Simulation summary

Formula & System & Functional & Remark & Result \\
\hline
a-InGaZnO (In:Ga:Zn = 1:1:2) & O atom (bonded to 2 Ga and 1 Zn; 3.94 Å from the defect) at interstitial H (charge -1; as a hydroxyl; nearest metals Zn at 2.6 Å, Zn at 2.6 Å, Ga at 2.6 Å, Ga at 2.6 Å and In at 2.9 Å) & HSE06 on r2SCAN geometries & such values missed their lab check; a learned potential made the glass; metals trap two of the electrons, and in HSE06 such forms are almost never as stable as charge +1; includes a lasting rearrangement of the glass & C_Q (e²qQ/h) of ¹⁷O 4.00 MHz \\
amorphous Ga-Zn-O with Ga:Zn = 1:1 & O atom (bonded to 2 Ga and 2 Zn at 1.83 to 2.38 Å), defect-free, quenched sample 2 & LAK on r2SCAN geometries & such values missed their lab check; a learned potential made the glass & C_Q (e²qQ/h) of ¹⁷O 3.38 MHz \\
reduced-density amorphous InGaZnO$_4$ (ρ = 4.75 g cm⁻³) & O atom (bonded to 1 In, 1 Ga and 1 Zn; 3.38 Å from the defect) at interstitial H (charge +1; as a hydroxyl; nearest metals In at 2.6 Å, In at 2.6 Å, Zn at 3.7 Å, Zn at 3.7 Å and Zn at 3.8 Å) & r2SCAN & such values missed their lab check; a learned potential made the glass; the sign means little, as η is near 1 & C_Q (e²qQ/h) of ¹⁷O 4.53 MHz; electric-field-gradient (EFG) asymmetry η 0.91 \\
a-InGaZnO (In:Ga:Zn = 3:1:1) & O atom (bonded to 1 Ga and 2 Zn at 1.79 to 1.94 Å) (the lower in coupling of 2 such), defect-free, quenched sample 4 & HSE06 on r2SCAN geometries & such values missed their lab check; a learned potential made the glass & C_Q (e²qQ/h) of ¹⁷O 4.66 MHz \\
amorphous In-Ga-O with In:Ga = 1:5 & O atom (bonded to 3 Ga; 3.54 Å from the defect) at an O vacancy (charge 0; the missing O was bonded to 3 Ga; nearest metals Ga at 1.4 Å, Ga at 1.5 Å, Ga at 2.3 Å, Ga at 2.7 Å and Ga at 3.4 Å) & r2SCAN & such values missed their lab check; a learned potential made the glass; includes a lasting rearrangement of the glass & C_Q (e²qQ/h) of ¹⁷O 6.10 MHz; electric-field-gradient (EFG) asymmetry η 0.46 \\
am-In$_2$O$_3$ & O atom (bonded to 4 In; 3.28 Å from the defect) at an O vacancy holding two H (charge 0; as two H on metals; the missing O was bonded to 4 In; nearest metals In at 2.1 Å, In at 2.4 Å, In at 2.7 Å, In at 2.8 Å and In at 3.5 Å) & HSE06 on r2SCAN geometries & such values missed their lab check; a learned potential made the glass; includes a lasting rearrangement of the glass & C_Q (e²qQ/h) of ¹⁷O -2.30 MHz \\
amorphous In-Zn-O with In:Zn = 2:1 & O atom (bonded to 4 In; 2.85 Å from the defect) at an O vacancy holding one H (charge +1; as H on metal; the missing O was bonded to 3 In; nearest metals In at 1.8 Å, In at 2.1 Å, In at 3.5 Å, In at 3.6 Å and In at 3.6 Å) & HSE06 on r2SCAN geometries & such values missed their lab check; a learned potential made the glass; includes a lasting rearrangement of the glass & C_Q (e²qQ/h) of ¹⁷O 3.02 MHz \\
amorphous In-Ga-O with In:Ga = 1:1 & O atom (bonded to 2 In and 1 Ga; to 2 In and 2 Ga without the defect; 3.63 Å from the defect) at interstitial H (charge +1; as a hydroxyl; nearest metals Ga at 2.5 Å, Ga at 2.7 Å, In at 2.7 Å, In at 2.7 Å and Ga at 2.8 Å) & r2SCAN & such values missed their lab check; a learned potential made the glass & C_Q (e²qQ/h) of ¹⁷O -3.33 MHz; electric-field-gradient (EFG) asymmetry η 0.46 \\
amorphous Ga-Zn-O with Ga:Zn = 1:5 & O atom (bonded to 1 Ga and 2 Zn at 1.83 to 1.98 Å) (the lower in coupling of 2 such), defect-free, quenched sample 2 & r2SCAN & such values missed their lab check; a learned potential made the glass & C_Q (e²qQ/h) of ¹⁷O -4.41 MHz; electric-field-gradient (EFG) asymmetry η 0.71 \\
a-InGaZnO (In:Ga:Zn = 2:2:1) & O atom (bonded to 1 In, 1 Ga and 1 Zn at 1.80 to 2.05 Å), defect-free, quenched sample 3 & HSE06 on r2SCAN geometries & such values missed their lab check; a learned potential made the glass & C_Q (e²qQ/h) of ¹⁷O 5.57 MHz \\
amorphous In-Zn oxide (In:Zn = 1:2) & O atom (bonded to 4 Zn; 3.41 Å from the defect) at interstitial H (charge +1; as a hydroxyl; nearest metals Zn at 2.4 Å, Zn at 2.6 Å, Zn at 2.6 Å, In at 2.7 Å and In at 2.8 Å) & r2SCAN & such values missed their lab check; a learned potential made the glass & C_Q (e²qQ/h) of ¹⁷O 2.96 MHz; electric-field-gradient (EFG) asymmetry η 0.79 \\
a-InGaZnO (In:Ga:Zn = 3:1:2) & O atom (bonded to 3 In and 2 Zn at 2.01 to 2.53 Å), defect-free, quenched sample 6 & r2SCAN with semicore states & such values missed their lab check; a learned potential made the glass; the sign means little, as η is near 1 & C_Q (e²qQ/h) of ¹⁷O -2.37 MHz \\